DFT results

cobalt zinc telluride CoZnTe₂ (space group R3m, No. 160), ε_[11̄00] = +1.5%, uniaxial by PBEsol → electronic DOS in a window of about ±0.2 eV centered on the Fermi energy 0.685 states/eV per atom, average Fermi velocity 3.475 10⁵ m/s, DOS spin polarization near EF -11.50 %, highest spin magnetic moment among all atomic sites 1.289 Bohr magnetons, total energy per atom referenced to zero strain 0.812 meV per atom, σ_uniaxial (tensile > 0) 0.775 GPa
K6ZnS4 (space group P63mc) by PBEsol → calculated energy band gap 2.0 eV
ordered Zr₀.₅Ti₀.₅O₂ (space group Cmmm, No. 65), ε_[010] = +2.25%, uniaxial by PBEsol → harmonic average of the effective mass of holes over crystal directions 2.240 m₀, total energy per atom referenced to zero strain 6.742 meV per atom, σ_uniaxial (tensile > 0) 8.532 GPa
In3Ga2Al2As7 (space group R3m), -0.5% biaxial strain in the (0001) plane by PBEsol → out-of-plane strain normal to (0001) 0.279 %
ordered Ge₀.₂₅Si₀.₇₅ (space group P3m1, No. 156), biaxially strained by -1.2% in the (0001) plane by PBEsol (remark: doubtful: the gap is so narrow that the bands may be inverted) → harmonic average of the effective mass of holes over crystal directions 0.212 m₀
Ru2Cu (space group Fm-3m), on the lattice of Al2Cu by PET-OMat-S (machine-learned potential) → c11 92.09 GPa, c12 129.4 GPa, c44 -233.0 GPa
Co₄Li₄PAs₃ (space group Amm2, No. 38) by MACE-MPA-0 (machine-learned potential) → average volume per atom 14 A^3/atom
WSSe (space group P3̄m1, No. 164), ε_[112̄0] = +1%, uniaxial by PBE+D3(BJ) → lattice constant a 3.219 Å, lattice parameter c 12.45 Å, volumetric mass density 8.710 g/cm³, mean NN distance 2.450 Å, distance from tungsten to the closest atom in its first coordination shell 2.411 Å, maximum distance from W to its first-shell neighbors 2.536 Å
MoCu (space group R-3m) by r²SCAN → electronic DOS in a window of about ±0.2 eV centered on the Fermi energy 0.690 states/eV per atom, average Fermi velocity 6.113 10⁵ m/s
chromium manganese boride CrMnB₈ (space group P2/m, No. 10) by PET-OMat-S (machine-learned potential) → lowest zone-center optical phonon frequency (negative if imaginary) 271.5 cm-1
HfSn3O8 (space group C222), on the lattice of HfTi3O8 by r²SCAN → me* 0.37 m₀
Mn-Fe-Co-Ni compound MnFe₂Co₄Ni₅ (space group Pmmm, No. 47), ε_[001] = +3.6%, uniaxial by MACE-MPA-0 (machine-learned potential) → average volume per atom 11 A^3/atom
rubidium lutetium sulfide RbLuS₂ (space group R3̄m, No. 166), constrained to the CsLuS₂ lattice by revPBE+D3(BJ) → me* 0.53 m₀
zinc-blende magnesium selenide (space group F4̄3m, No. 216) by HSE06@PBE → calculated minimum direct energy gap 3.561 eV; vs measured: band gap = 4.05 eV (zinc blende, 300 K)
LiAlAs2O7 (space group C2) by GW (G₀W₀@PBE) → calculated minimum direct energy gap 5.744 eV
hafnium zirconium titanium silicide HfZrTi₂Si₈ (space group Amm2, No. 38), biaxially strained by +2% in the (001) plane by PBE → electronic DOS in a window of about ±0.4 eV centered on the Fermi energy 0.298 states/eV per atom
ordered AlP₀.₇₅As₀.₂₅ (space group R3m, No. 160), ε_[112̄0] = +1%, uniaxial by PET-OMAD-S+D3(BJ) (machine-learned potential) → total energy per atom referenced to zero strain 0.652 meV per atom, σ_uniaxial (tensile > 0) 1.043 GPa
IrRhCu6 (space group P-6m2), +1.6% biaxial strain in the (0001) plane by PET-OMat-S (machine-learned potential) → average in-plane stress (σxx + σyy)/2 (tensile > 0) 4.454 GPa
scandium tantalum vanadium oxide Sc₂TaVO₈ (space group I4̄, No. 82), biaxially strained by -3% in the (001) plane by r²SCAN → average in-plane stress (σxx + σyy)/2 (tensile > 0) -13.92 GPa
B4N3P (space group P-6m2) by PBE+D3(BJ) (remark: without LO-TO splitting) → highest phonon wavenumber at q = 0 (without LO–TO splitting) 1659 cm-1
BaCaHf2O6 (space group P4/mmm), at 3 GPa by PBE → average volume per atom 14 A^3/atom
SnGe₇Si₄ (space group Cm, No. 8) by PET-OMat-S (machine-learned potential) → bulk modulus B 62 GPa
tungsten molybdenum sulfide WMo₂S₆ (space group Cm, No. 8), biaxially strained by +1.5% in the (001) plane by PET-MAD-S 1.6+D3(BJ) (machine-learned potential) → average volume per atom 18 A^3/atom
ordered Sn₀.₅Ge₀.₅S (space group R3̄m, No. 166) by SevenNet-l3i5 (machine-learned potential) → average volume per atom 23 A^3/atom